At the r2SCAN level, an O atom (bonded to 2 In and 1 Zn; 3.06 Å from the defect) at interstitial H (charge -1; as H on metal; nearest metals Zn at 1.8 Å, In at 2.0 Å, In at 2.4 Å, Ga at 2.7 Å and Ga at 2.7 Å) in amorphous phase of InGaZnO$_4$ (3 K/ps quench) (remark: such values missed their lab check; a learned potential made the glass; usually not the lowest form at this charge) shows a ¹⁷O NMR quadrupolar coupling parameter C_Q of 5.61 MHz and an EFG asymmetry parameter η of 0.43.